Computed values

[DFT (LDA)] Ta2PdS2Se4 (C2/m): theoretical energy band gap = 0.00 eV
[HSE06@PBE] SiO2 (Fd-3m), +2.4% [001] uniaxial strain: theoretical energy band gap = 7.17 eV; vs observed: unstrained SiO2 (phase not stated): band gap 9.0 eV (300 K)